Calculations on anatase (TiO$_2$)_16 containing 1 substitutional Te at Ti positions (stress-free, space group P-4m2, the ideal anatase cell's axes a ≤ b) with GGA-PBEsol (remark: the same calculation in r2SCAN+rVV10 missed its lab check; functionals give different space groups; the gap is narrow, which makes responses unsure) yield a relative contribution of the soft mode to the lattice dielectric constant along a of 0.10, a soft-mode fraction of the ionic dielectric constant along b of 0.10 and a soft-mode fraction of the ionic dielectric constant along c of 0.10.